DFT results

HfNbTi2Si4 (space group Pmmm, orthorhombic), under 5 GPa pressure by DFT-r2SCAN -> calculated band gap Eg 0.00 eV
sphalerite (zinc sulfide) by GW (G0W0@PBE) -> calculated band gap Eg 3.38 eV [measured: band gap 3.84 eV (β, zincblende)]